Calculated properties

crystal & symmetry & case & functional & remark & result \\
\hline
Sc-Ag-Al compound Sc5Ag4Al & P4/mmm & neutral point defect Sc_Ag (14-fold site), 40-atom supercell, elemental reference states & BEEF-vdW & doubtful: it includes the strain energy of another functional's geometry & defect formation enthalpy ΔH_f 1.2 eV \\
rubidium telluride (Rb2Te5) & C2/m & (110) facet, 20.2-Å-thick slab & GGA-PBEsol & - & valence band maximum below the vacuum level 3.6 eV \\
Ni3AgSn2Bi & Cm & - & GGA-PBEsol & - & θ_D^el 249.0 K \\
Sr-Au-Al compound Sr3Au2Al7 & R-3m & - & GGA-PBEsol & - & C33 136.6 GPa; C44 45.62 GPa; Poisson's ratio (Voigt–Reuss–Hill average) 0.231; longitudinal sound speed in the polycrystalline material 4.713 km/s; polycrystalline transverse sound velocity 2.789 km/s; θ_D^el 331.9 K \\